First-principles data

Compound  Symmetry  Case  Functional  Remark  Lowest eigenvalue of the elastic dipole tensor in charge state -2, with the Fermi level at the VBM (positive for lattice expansion) [eV]  Elastic dipole tensor, middle principal component, q = -2, E_F at VBM, positive if the defect expands the lattice [eV]  P_max(q = -2, E_F = E_VBM), largest eigenvalue of the elastic dipole tensor (positive = expansion) [eV]
3C-silicon carbide  F-43m, #216  B_Si-V_Si pair, lowest-energy configuration for each charge state  DD-r2SCAN  the spin is unsure; the pair may not be bound; not checked against measurements  -7.2  -5.3  -1.2